Computed values

Crystal	Symmetry	System	Functional	Remark	Result
Er(SeO3)F	P21/c	-	r²SCAN	-	highest LO frequency of the IR-active modes 875 1/cm
MoSBr	F$\bar{4}$3m, No. 216	-	HSE06 + spin-orbit coupling	-	intrinsic electrical conductivity divided by the relaxation time at 900 K 0.00054 ×10¹⁸ per Ω m s
Ba3Fe3NbSi2O14	P321	at 600 K	r²SCAN+U	-	frequency at 50% cumulative lattice thermal conductivity for 100 nm grains 49 1/cm; frequency at 90% cumulative lattice thermal conductivity for 100 nm grains 298 1/cm
CaNi2Fe(PO4)3	Imma	-	r²SCAN+U	-	calculated VBM–CBM gap 2.40 eV
YWN$_{3}$	Cmcm, No. 63	at 300 K	r²SCAN	-	frequency at which the normalised accumulated lattice thermal conductivity reaches 50% 78 1/cm; frequency at which the normalised accumulated lattice thermal conductivity reaches 90% 190 1/cm
ordered ZnSe$_{0.25}$S$_{0.75}$	P$\bar{4}$3m, No. 215	-	r²SCAN	signs depend on the cell's orientation	d$_{14}$ (SHG) -12.2 pm/V
Zr5Ge3	P63/mcm	-	r²SCAN	-	pressure dependence ∂ν$_{i}$/∂P of the highest-frequency vibration 3.5 cm-1/GPa; mode Grüneisen parameter γ(ω$_{max}$) 1.49; lowest mode Grüneisen constant from 50 cm-1 upwards 0.4; incompressibility 128 GPa
Sb$_{8}$Te$_{9}$	R$\bar{3}$m, No. 166	-	r²SCAN+rVV10	-	percent expansion of the a axis for 1% volume expansion 0.15; percent c-axis strain at 1% volumetric strain 0.70
Ba$_{3}$Sc$_{4}$O$_{9}$	R$\bar{3}$, No. 148	electrons	HSE06 + spin-orbit coupling	-	thermopower S with 1e+18 carriers/cm³ at 900 K -784 μV K⁻¹; thermopower S with 1e+19 carriers/cm³ at 900 K -585 μV K⁻¹; thermopower S with 1e+20 carriers/cm³ at 900 K -387 μV K⁻¹; thermopower S with 1e+21 carriers/cm³ at 900 K -187 μV K⁻¹
K$_{3}$MnCrO$_{8}$	R3m, No. 160	electrons	HSE06 + spin-orbit coupling	The electrons are so heavy that they may hop rather than move in bands, which the calculation assumes	maximum PF/τ at 300 K 4.5 ×10¹⁰ W/(m K² s); maximum PF/τ at 600 K 4.0 ×10¹⁰ W/(m K² s); maximum PF/τ at 900 K 3.3 ×10¹⁰ W/(m K² s)
X1-Tm$_{2}$SiO$_{5}$	-	-	r²SCAN	-	average self-force constant of Tm 257 N/m; average self-force constant of Si 733 N/m; average self-force constant of O 273 N/m
VWSe$_{2}$S$_{2}$	P$\bar{6}$m2, No. 187	-	r²SCAN+U+rVV10 and HSE06	-	maximum thickness-shear electromechanical coupling coefficient k² 0.3 %; maximum clamped-film piezoelectric constant e$_{31}$,f 0.21 C/m²; max. energy harvesting FoM 0.3 GPa
BiSb$_{3}$Te$_{3}$S$_{3}$	Cm, No. 8	holes	r²SCAN + spin-orbit coupling	The undoped crystal's own electrons and holes change the coefficient by 10 μV/K or more up to 10¹⁸ per cm³ at 300 K, up to 10¹⁹ at 600 K and up to 10¹⁹ at 900 K, and the second set's often at heavier doping and lower temperature too. Those values, of which some even have their sign reversed, hang on the gap, and on giving electrons and holes the same relaxation time. r2SCAN usually makes a gap too narrow. HSE06 gives these bands a gap of 0.27 eV	maximum S²σ/τ at 300 K for abs(S) ≥ 100 μV/K 1.5 ×10¹⁰ W/(m K² s)
SbS	P$\bar{3}$m1, No. 164	Sb 3d core level, reference: antimony, in space group 166	r²SCAN	-	binding energy relative to the Fermi level 528.84 eV; ΔBE 0.64 eV; core-level shift in the initial-state approximation 0.23 eV; final-state contribution to the CLS 0.41 eV
ordered Sn$_{0.25}$Ge$_{0.75}$Te	Pmn2$_{1}$, No. 31	holes	HSE06 + spin-orbit coupling	-	thermopower S with 1e+18 carriers/cm³ at 600 K 564 μV K⁻¹; thermopower S with 1e+19 carriers/cm³ at 600 K 376 μV K⁻¹; thermopower S with 1e+20 carriers/cm³ at 600 K 202 μV K⁻¹; thermopower S with 1e+21 carriers/cm³ at 600 K 79 μV K⁻¹
ordered BaTe0.25Se0.25S0.5	P2/m	-	r²SCAN and r²SCAN+rVV10	-	static dielectric constant ε$_{0}$ 12.7